First-principles data

r²SCAN run on thallium copper selenide TlCu₂Se₂ (I4/mmm), r2SCAN-optimized geometry finished: G/A (ballistic) across (001) = 0.163 ×10¹⁵ S/m², G/A (ballistic) across (100) = 0.391 ×10¹⁵ S/m², G/A (ballistic) across (110) = 0.389 ×10¹⁵ S/m², G/A (ballistic) across (101) = 0.380 ×10¹⁵ S/m², G/A (ballistic) across (111) = 0.385 ×10¹⁵ S/m²